Computed values

| Crystal | Case | Functional | Remark | Result |
|---|---|---|---|---|
| beryllium- and tin-codoped wurtzite GaN, with 4.17% and 4.17% of cation sites occupied, respectively | zero stress, one Ga44Be2Sn2N48 special quasirandom structure (SQS) | r2SCAN+rVV10 | - | density 6.120 g/cm³; effective polar phonon frequency (perpendicular to c) 552 cm-1; effective polar phonon frequency (along c) 530 cm-1 |
| interstitial H in amorphous In-Ga oxide (In:Ga = 1:2) | 180-atom sample no. 6 | hybrid DFT (HSE06) | a learned potential made the glass; the activation energy is too high, to judge by measurements | long-range migration barrier from the deepest site (charge +1) 1.25 eV |
| dried a-SiO2 with strained, exposed Si sites and 1.4 free OH/nm² | reaction Ge2H6 → GeH3* + GeH3* (opening one of the surface's Si-O bonds), 10 Pa gas pressure, 1.45 nm² cell | transition-state theory on optB88-vdW//r2SCAN+rVV10 | r2SCAN+rVV10 missed its lab check on sticking probabilities; one patch of a glass that a learned potential made; the slab has a lower form; with estimated vibrations | log10 of the rate constant of the reaction from the adsorbed state in s⁻¹ (250 °C) -0.9 |
| gaseous YCl | name: yttrium monochloride | B2GP-PLYP-D3(BJ)//ωB97X-D3(BJ) | not checked against measurements | vertical ionization energy 6.55 eV; adiabatic ionization energy 6.52 eV; vertical electron affinity 0.35 eV; adiabatic electron affinity 0.48 eV; anion vertical detachment energy 0.58 eV |